a shorted capacitor of wurtzite Al0.86B0.14N (0001) between N-ended VN(111) electrodes, 8 cation planes thick, ordered alloy with zigzag chains of the rarer cation, rock-salt VN strained to fit the film, single domain, at the interface that the polarization points toward by r²SCAN+rVV10 (remark: not checked against measurements; an electrode reconstructed; an interface reacted) -> areal density of Al(film)–N(electrode) contacts 12.6 per nm², shortest distance from a film aluminum atom to an electrode nitrogen atom 1.91 angstrom, average Al(film)–N(electrode) bond length 1.99 angstrom, areal density of Al(film)–V(electrode) contacts 16.1 per nm², closest Al(film)···V(electrode) contact 2.92 angstrom, average Al(film)–V(electrode) bond length 3.11 angstrom